## tetragonal P42/nmc ZrO₂ with Al substituting 6.25% of the cation sites and charge-compensating vacancies on 1.56% of the O sites, coherent with the (111) plane of the polar phase at -2% biaxial strain, in its own most stable orientation, one SQS supercell (Zr₃₀Al₂O₆₃)
HSE06 on r2SCAN+rVV10 geometries results
remark: the same calculation in r2SCAN+rVV10 missed its lab check
energy relative to the antipolar Pbca film: -25.9 meV per formula unit